Within LAK on r2SCAN geometries, an In atom (bonded to 6 O at 2.11 to 2.32 Å) in amorphous ternary oxide containing indium and gallium in a mole ratio of 2 to 1 (quenched sample no. 4, free of defects) (remark: such values missed their lab check, which had only other elements; a learned potential made the glass) is found to have a C_Q(¹¹⁵In) of 201 MHz.